DFT results

- Al2WO6 (P-31m, No. 162), n-type conduction: r²SCAN + SOC Seebeck coefficient at room temperature and a carrier concentration of 1e+18 cm⁻³ -735 uV/K, Seebeck coefficient at room temperature and a carrier concentration of 1e+19 cm⁻³ -537 uV/K, Seebeck coefficient at room temperature and a carrier concentration of 1e+20 cm⁻³ -340 uV/K, Seebeck coefficient at room temperature and a carrier concentration of 1e+21 cm⁻³ -154 uV/K
- CeSe2S (P21/m), at 300 K: r²SCAN+rVV10 κ_lat (a axis) 2.7 W/mK, phonon thermal conductivity along b 2.8 W/mK, c-axis lattice thermal conductivity 0.68 W/mK